formula & space group & case & functional & remark & result & experiment \\
\hline
BST 50/50 (BaSrTi$_{2}$O$_{6}$) & P4mm & superlattice period 1 + 1 & GW (G0W0@PBE) & doubtful: the step to a band edge, which was taken from another method's bands, may not hold here & theoretical band gap 3.3 eV & Ba0.5Sr0.5TiO3 (alloy, Pm-3m): optical gap = 3.05 eV (film, spin-coated at 5500 rpm on Si(100), annealed 850 C, reflectance Tauc plot) \\
CoPdNi$_{2}$Ge$_{2}$Si$_{2}$ & Pm & superlattice period 1 + 1 & GGA-PBEsol & - & mean distance from Pd to its 10 nearest neighbours 2.587 Å; mean distance from Co to its 10 nearest neighbours 2.550 Å & - \\